Calculated properties

Task: estimate the r2SCAN+D3(BJ) result for Ga incorporated on the Zn sublattice in ordered ZnSe$_{0.25}$S$_{0.75}$ (P$\bar{4}$3m, cubic) (1 in 16).
Answer: net spin moment of the cell 0.926 μB and largest spin moment on one atom 0.202 μB

Task: estimate the DFT-PBE result for neutral antisite Pb on the Se sublattice in ordered PbS$_{0.5}$Se$_{0.5}$ (P4/nmm, tetragonal) (32-atom cell) (remark: doubtful).
Answer: net spin moment of the cell 0.288 μB and largest spin moment on one atom 0.137 μB

Q: What does DFT (LDA) give for a neutral Al vacancy (site 3 of 3) in Al$_3$Ga$_2$YN$_6$ (Cm, monoclinic) (36-atom cell)?
A: The net spin moment of the cell is 3 μB and the largest spin moment on one atom is 0.468 μB.

Q: What does PBE+D3 give for Bi substituting for Te (site 1 of 2) in In4Te2SeS (P3m1) (under -1% of biaxial strain in the (0001) plane (on the ordered crystal's own axes), 1 in 8) (remark: doubtful: the moment doesn't fit the electron count, so bands are partly filled on this k-mesh)?
A: The net spin moment of the cell is 0.556 μB and the largest spin moment on one atom is 0.304 μB.

Task: estimate the PBE+D3 result for Zn incorporated on the Ga sublattice (site 3 of 3) in ordered In$_{0.25}$Ga$_{0.75}$Se (P3m1, trigonal) (1 in 12) (remark: doubtful: a missing or small moment may come from starting with too little spin, or none).
Answer: net spin moment of the cell 0.000 μB and largest spin moment on one atom 0.000 μB

Q: What does PBE+D3(BJ) give for Cd substituting for Ga in InGaSe2 (P-6m2) (1 in 8) (remark: doubtful: the moment doesn't fit the electron count, so bands are partly filled on this k-mesh)?
A: The net spin moment of the cell is 0.555 μB and the largest spin moment on one atom is 0.025 μB.

Q: What does AM05 give for a neutral Se vacancy in GeSc$_2$SeTe$_3$ (Imm2, orthorhombic) (35-atom cell) (remark: doubtful: the moment doesn't fit the electron count, so bands are partly filled on this k-mesh)?
A: The net spin moment of the cell is 0.578 μB and the largest spin moment on one atom is 0.110 μB.

Q: What does DFT-r2SCAN give for a neutral As vacancy (site 2 of 5) in In$_7$P$_2$As$_5$ (R3m, rhombohedral) (42-atom cell) (remark: doubtful)?
A: The net spin moment of the cell is 0.989 μB.

Q: What does mBJ give for a neutral native N interstitial in Zr$_3$Si$_3$N$_8$ (R3, rhombohedral) (28-atom cell) (remark: doubtful)?
A: The net spin moment of the cell is 1 μB.

Task: estimate the DFT-r2SCAN result for a neutral Ni vacancy in NiO (R$\bar{3}$m, rhombohedral) (28-atom cell).
Answer: net spin moment of the cell 0.000 μB and largest spin moment on one atom 1.573 μB

Q: What does DFT (LDA) give for a neutral N vacancy (site 4 of 4) in α-Si$_3$N$_4$ (P31c, trigonal) (28-atom cell)?
A: The net spin moment of the cell is 1 μB and the largest spin moment on one atom is 0.051 μB.

Task: estimate the DFT-PBE result for a neutral monovacancy (site 3 of 4) in type-VIII clathrate Si (46-atom cell) (remark: doubtful).
Answer: net spin moment of the cell 0.215 μB and largest spin moment on one atom 0.016 μB

Q: What does TPSS give for a neutral Si vacancy (site 2 of 2) in ordered Ge$_{0.5}$Si$_{2.5}$N$_4$ (I$\bar{4}$, tetragonal) (28-atom cell)?
A: The net spin moment of the cell is 4 μB and the largest spin moment on one atom is 0.502 μB.

Task: estimate the r2SCAN+rVV10 result for F incorporated on the S sublattice in ordered W$_{0.5}$Mo$_{0.5}$SSe (P$\bar{6}$m2, hexagonal) (1 in 8) (remark: doubtful).
Answer: net spin moment of the cell 0.125 μB and largest spin moment on one atom 0.037 μB

Q: What does DFT-PBE give for a neutral Al vacancy in Rh2O3(II)-type Al$_2$O$_3$ (40-atom cell)?
A: The net spin moment of the cell is 3 μB and the largest spin moment on one atom is 0.398 μB.

Q: What does DFT-PBEsol give for N substituting for O (6-fold site) in tetragonal SrTiO3 (I4/mcm) (16.7% N)?
A: The net spin moment of the cell is 1 μB and the largest spin moment on one atom is 0.253 μB.